First-principles data

PbHg3SeTe3 in P4/mmm, at 4.5 GPa
functional: PBEsol
remark: doubtful
N(E) within ~0.2 eV of E_F: 0.418 states/eV per atom

Mg2Hg3Se5 in #44
functional: PBEsol0
calculated electronic band gap: 1.70 eV